{"compound": "a 5-layer stack of BN in Ab Bc Ca Ac Ba stacking", "system": "sites lettered from the bottom, anions in capitals", "method": "HSE06 on r²SCAN+rVV10 geometries", "remark": "not checked against measurements", "site-averaged electrostatic potential difference φ_2 − φ_1 (layers indexed bottom to top) [mV]": 133.2, "site-averaged electrostatic potential difference φ_3 − φ_2 (layers indexed bottom to top) [mV]": 117.5, "site-averaged electrostatic potential difference φ_4 − φ_3 (layers indexed bottom to top) [mV]": -1.3, "site-averaged electrostatic potential difference φ_5 − φ_4 (layers indexed bottom to top) [mV]": -131.3}
{"compound": "a 6-layer stack of MoS2 in AbA BcB CaC AbA BcB CaC stacking", "system": "sites lettered from the bottom, anions in capitals", "method": "r²SCAN+rVV10", "remark": "not checked against measurements", "site-averaged electrostatic potential difference φ_2 − φ_1 (layers indexed bottom to top) [mV]": -46.6, "interlayer electron transfer from layer 1 up to layer 2 [×10¹² cm⁻²]": 1.67, "site-averaged electrostatic potential difference φ_3 − φ_2 (layers indexed bottom to top) [mV]": -55.8, "interlayer electron transfer from layer 2 up to layer 3 [×10¹² cm⁻²]": 1.76, "site-averaged electrostatic potential difference φ_4 − φ_3 (layers indexed bottom to top) [mV]": -56.5, "interlayer electron transfer from layer 3 up to layer 4 [×10¹² cm⁻²]": 1.77}
{"compound": "WS2 (4 layers, AbA BcB CaC BcB from bottom to top)", "system": "registry given bottom first, anions in caps", "method": "rev-vdW-DF2", "remark": "not checked against measurements", "site-averaged electrostatic potential difference φ_2 − φ_1 (layers indexed bottom to top) [mV]": -52.2, "site-averaged electrostatic potential difference φ_3 − φ_2 (layers indexed bottom to top) [mV]": -60.3, "site-averaged electrostatic potential difference φ_4 − φ_3 (layers indexed bottom to top) [mV]": 51.4}
{"compound": "5-layer stack of WSe2 in AbA BcB CaC AcA BaB stacking", "system": "registry given bottom first, anions in caps", "method": "r²SCAN+rVV10", "remark": "not checked against measurements", "site-averaged electrostatic potential difference φ_2 − φ_1 (layers indexed bottom to top) [mV]": -40.2, "interlayer electron transfer from layer 1 up to layer 2 [×10¹² cm⁻²]": 1.34, "site-averaged electrostatic potential difference φ_3 − φ_2 (layers indexed bottom to top) [mV]": -48.1, "interlayer electron transfer from layer 2 up to layer 3 [×10¹² cm⁻²]": 1.44, "site-averaged electrostatic potential difference φ_4 − φ_3 (layers indexed bottom to top) [mV]": -0.3, "interlayer electron transfer from layer 3 up to layer 4 [×10¹² cm⁻²]": 0.00}